r²SCAN predicts that Ti4CNS2 [P-3m1] has a dNN(Ti–N) of 2.12 Å, a dNN(Ti–C) of 2.15 Å and a dNN(Ti–S) of 2.51 Å.

r2SCAN+U+rVV10 gives KLiFeCl4 [P21] a dNN(Fe–Cl) of 2.38 Å, a dNN(Li–Cl) of 2.46 Å and a dNN(K–Cl) of 3.04 Å.

r2SCAN+rVV10 predicts that Fr2PoS2 [Cmc21] has a dNN(Po–S) of 2.55 Å and a dNN(Fr–S) of 3.53 Å.

r²SCAN predicts that Ti2Al [P63/mmc] has a dNN(Ti–Al) of 2.62 Å and a first-neighbor distance r(Ti–Ti) of 2.76 Å.

r2SCAN+rVV10 gives C8H8BrNO4S [P-1] a dNN(C–Br) of 1.90 Å.

r2SCAN+rVV10 predicts that Cs2HgSiTe4 [I-42m] has a dNN(Si–Te) of 2.55 Å, a dNN(Hg–Te) of 2.88 Å and a first-neighbor distance r(Cs–Cs) of 3.69 Å.

r²SCAN gives CaIrZnGa [Amm2] a dNN(Ir–Ga) of 2.51 Å, a dNN(Ir–Zn) of 2.56 Å and a dNN(Ca–Ir) of 2.88 Å.

r²SCAN predicts that IrPdAl4 [C2/m] has a first-neighbor distance r(Al–Al) of 2.62 Å, a dNN(Ir–Al) of 2.65 Å and a dNN(Pd–Al) of 2.69 Å.

r²SCAN predicts that Nb15MoO40F [C2] has a dNN(Mo–O) of 1.76 Å, a dNN(Nb–O) of 1.80 Å and a dNN(Nb–F) of 1.93 Å.

r²SCAN gives Pd6Cu2Al [Fmmm] a dNN(Pd–Cu) of 2.55 Å and a dNN(Pd–Al) of 2.56 Å.

r²SCAN gives La2Ni4CuSb3 [P-4m2] a dNN(Ni–Cu) of 2.48 Å, a dNN(Ni–Sb) of 2.48 Å and a dNN(La–Ni) of 3.30 Å.

r²SCAN predicts that Y4Ni2Ge4Bi [C2/m] has a dNN(Ni–Ge) of 2.39 Å, a dNN(Y–Ge) of 2.93 Å and a dNN(Ge–Bi) of 3.05 Å.

r2SCAN+rVV10 gives SrRhSb [P21/c] a dNN(Rh–Sb) of 2.53 Å and a dNN(Sr–Rh) of 3.03 Å.

r²SCAN gives Sr2Ag3InSn4 [P-4m2] a dNN(Ag–Sn) of 2.70 Å, a dNN(In–Sn) of 2.90 Å and a dNN(Sr–Ag) of 3.51 Å.

r²SCAN gives FeNi2Rh3 [Cmmm] a dNN(Fe–Rh) of 2.56 Å, a dNN(Ni–Rh) of 2.58 Å and a dNN(Fe–Ni) of 2.60 Å.

r²SCAN gives Cs2PuTa3O12 [R-3m] a dNN(Ta–O) of 1.96 Å, a dNN(Pu–O) of 2.00 Å and a dNN(Cs–O) of 3.24 Å.